Calculated properties

Formula & Symmetry & System & Theory & Remark & Result & lab value \\
\hline
aragonite CaCO3 & Pnma & - & GGA-PBEsol & - & static dielectric constant 10.2 & static permittivity = 8.67 (aragonite, at 1 MHz) \\
Ca2LaGeP & P4mm & - & SevenNet-0 (machine-learned potential) & doubtful: it relaxed to a cell whose proportions differ from the given one's by over 8% & volume 33.0 Å³/atom & - \\
Zn$_{3}$AuNi$_{3}$Pt & P$\bar{4}$m2 & -1.6% biaxial strain parallel to (100) & GGA-PBE & - & lattice constant c 7.430 Å; density 11.97 g/cm³; mean distance to the nearest neighbour 2.614 Å; shortest distance from Pt to its first shell of neighbours 2.631 Å; longest distance from Pt to its first shell of neighbours 2.698 Å; strain normal to the (100) plane 2.093 % & - \\
Ge$_{2}$Si & I$\bar{4}$m2 & +2% biaxial strain parallel to (110) & PBE0@PBE & - & calculated smallest direct gap 1.624 eV & - \\
Ba$_{3}$NP & Pm$\bar{3}$m & at the lattice parameters of Sr$_{3}$NP & MACE-MPA-0 (machine-learned potential) & - & shear modulus (Hill average) 30.08 GPa; Young's modulus (Hill average) 80.00 GPa; elastic constant C11 152.0 GPa; elastic constant C12 41.59 GPa; elastic constant C44 19.54 GPa; Poisson's ratio (Hill average) 0.330 & - \\
Sn$_{3}$TiSe$_{8}$ & C2/m & - & PBE+D3(BJ) & doubtful & density of states within about 0.4 eV of the Fermi level 0.272 states/eV per atom & - \\
PbCrO$_{4}$ & Cmmm & -0.5% biaxial strain parallel to (001) & GGA-PBEsol & - & density of states within about 0.2 eV of the Fermi level 0.433 states/eV per atom; spin polarisation near the Fermi level 97.01 %; largest spin moment on one atom 1.987 μB; energy relative to the unstrained cell 0.657 meV/atom; mean in-plane stress, positive in tension -1.270 GPa & - \\
orthorhombic zinc silicon nitride & - & - & GGA-PBE & - & hole mass (harmonic mean over directions) 1.176 m_e & - \\